First-principles data

Within HSE06, Mn substituting for Ga (Mn_Ga) in Ga1 N1 (charge +1, spin 3/2, about Cs symmetry, nucleus: Ga with 4 N at 1.93 to 2.00 Å, 3.2 Å from the atom with the most spin, mean of 2 alike) (remark: the isotropic part lacks core polarization) is found to have a ⁶⁹Ga A-tensor eigenvalue of least magnitude of 20.3 MHz, an intermediate-magnitude principal value of the ⁶⁹Ga hyperfine tensor of 20.6 MHz and a principal value of A(⁶⁹Ga) with the greatest magnitude of 24.9 MHz.
The Fe-Zn pair (Fe_Ga–Zn_Ga) in beta-Ga₂O₃ (charge +1, spin 3/2, on the Ga site with 4 O at a mean 1.84 Å and the Ga site with 6 O at a mean 2.00 Å, about C1 symmetry, nucleus: Ga with 6 O at 1.91 to 2.16 Å, 3.09 Å from the atom with the most spin) was studied in HSE06 (remark: the ground state is unsure; the isotropic part lacks core polarization), where its ⁶⁹Ga A-tensor eigenvalue of least magnitude equals 7.08 MHz, its intermediate-magnitude principal value of the ⁶⁹Ga hyperfine tensor equals 7.43 MHz and its principal value of A(⁶⁹Ga) with the greatest magnitude equals 12.0 MHz.